Compound  Space group  System  Theory  Formation energy [eV]
Fe3Al13  R3c  neutral Fe vacancy, Fe-rich conditions  DFT (r2SCAN)  2.15
ScRh3B  Pm-3m  neutral B vacancy, B-rich  DFT (r2SCAN)  1.00
monoclinic Ag2CO3  -  neutral O vacancy, oxygen-rich environment, lattice site 4f at (x, y, z) = (0.29, 0.63, 0.41)  DFT (r2SCAN)  3.35
fluorite-type PtSn2  -  neutral Pt vacancy, Pt-rich conditions  DFT (r2SCAN)  1.98
columbite-type MgNb2O6  -  neutral O vacancy, Wyckoff 8d, x = 0.1, y = 0.39, z = 0.07, oxygen-rich growth  DFT (r2SCAN)  6.03
LaNiSi  I41md  neutral La vacancy, La-rich conditions  DFT (r2SCAN)  4.52
wurtzite MgTe  P63mc  neutral Te vacancy, Te-rich conditions  r2SCAN+rVV10  3.99
ZnMo2O4  Fd-3m  neutral Zn vacancy, Zn-rich conditions  r2SCAN+U  3.33
Sr7Nb6O21  R-3  neutral O vacancy, Wyckoff site 18f, x = 0.0, y = 0.44, z = 0.14, O-rich chemical potential  DFT (r2SCAN)  5.89
kesterite Ag2ZnGeS4  I-4  neutral Ge vacancy, Ge-rich conditions  DFT (r2SCAN)  4.03
CoF2  P42/mnm  neutral Co vacancy, Co-rich conditions  r2SCAN+U  5.24
Sm3Ir2Si2  Cmcm  neutral Ir vacancy, Wyckoff position 4c at (0, 0.32, 0.25), Ir-rich limit  DFT (r2SCAN)  2.51